Computed values

Ag1 Ru1 Te4(111) slab (P2/m)
functional: r²SCAN
workfunction: 5.00 eV

Nb1 Ta6(32-51) slab (R-3)
functional: r2SCAN+rVV10
workfunction: 4.33 eV